First-principles data

## transition state for N diffusion into the ferromagnetic Co(0001) surface, the most weakly bound atom of an adsorbed layer of 10.5 N atoms/nm² (5 per cell), with the others left on the surface, between its most stable site on the surface and that up to 2.15 Å deep
rev-vdW-DF2 results
height of N relative to the top atomic plane of the clean surface: -0.04 Å
distance between N and the closest Co atom: 1.67 Å
distance between N and its nearest N neighbour in the adsorbed layer: 2.78 Å
Bader charge on N: -0.89 e
change in slab magnetic moment: -11 μB

## saddle-point configuration for an inward N hop at the Si-terminated PtSi(011) surface, axes b < a < c, 1.3 N atoms/nm², between its most stable site up to 2.37 Å deep and that 2.37 to 4.73 Å deep
rev-vdW-DF2 results
height of N relative to the top atomic plane of the clean surface: -4.25 Å
distance between N and the closest Si atom: 1.71 Å
distance between N and the closest Pt atom: 2.08 Å
Bader charge on N: -1.81 e

## interstitial nitrogen beneath the stepped Ru(10-15) surface, 1.0 N atoms/nm², most stable site 2.15 to 4.3 Å deep
rev-vdW-DF2 results
height of N relative to the top atomic plane of the clean surface: -5.09 Å
distance between N and the closest Ru atom: 2.00 Å
Bader charge on N: -1.03 e